tetragonal LaZrSi(001) [P4/nmm]
functional: DFT-r2SCAN
vacuum work function: 2.42 eV

orthorhombic LaPd2Si(201) [Pnma]
functional: DFT-r2SCAN
vacuum work function: 3.56 eV

rhombohedral Ba3Al2Si2H2(0001) [R-3m]
functional: r2SCAN+rVV10
vacuum work function: 2.51 eV

Zr4Te3 [C2/m], (001) surface
functional: r2SCAN+rVV10
vacuum work function: 3.73 eV

B2 HfIr [Pm-3m], (211) surface
functional: DFT-PBE
vacuum work function: 3.83 eV

fluorite-type PtSn2(331)
functional: r2SCAN+rVV10
vacuum work function: 4.47 eV

Nd2AuSi3 [Imm2], (100) surface
functional: DFT-r2SCAN
vacuum work function: 3.38 eV

trigonal Mg2PtF2(0001) [P-3m1]
functional: DFT-r2SCAN
vacuum work function: 3.77 eV

cubic LaAc3(111) [Pm-3m]
functional: DFT-PBE
vacuum work function: 3.04 eV

monoclinic Ca3Si4(100) [C2/c]
functional: DFT-r2SCAN
vacuum work function: 1.73 eV

cubic thorium(II) oxide(100) [Fm-3m]
functional: DFT-PBE
vacuum work function: 2.83 eV

tetragonal CaLa4N4H(310) [I4/m]
functional: r2SCAN+rVV10
vacuum work function: 2.27 eV

orthorhombic HfTiZnN(010) [Cmcm]
functional: DFT-r2SCAN
vacuum work function: 4.78 eV

orthorhombic CaPdAs(101) [Pnma]
functional: DFT-r2SCAN
vacuum work function: 2.85 eV

alpha-hafnium diantimonide(100)
functional: DFT-r2SCAN
vacuum work function: 4.27 eV

cubic ZrW(111) [Pm-3m]
functional: DFT-PBE
vacuum work function: 3.85 eV